formula, case, method, d(B–Ga) to the closest Ga atom [Å], B–Ga stretching force constant for the nearest Ga atom [eV/Å²], B–As distance to the 2 nearest As neighbors [Å], harmonic boron–arsenic stretch constant for the 2 closest arsenic atoms [eV/Å²], distance between B and its 2nd closest neighboring Ga atom [Å], bond-stretching force constant between boron and its 2nd closest gallium atom [eV/Å²]
GaAs (gallium arsenide), "interstitial B atom (B_{i}), in the q = -1 charge state", r²SCAN, 2.00, 12.2, 2.06, 7.9, 2.15, 6.1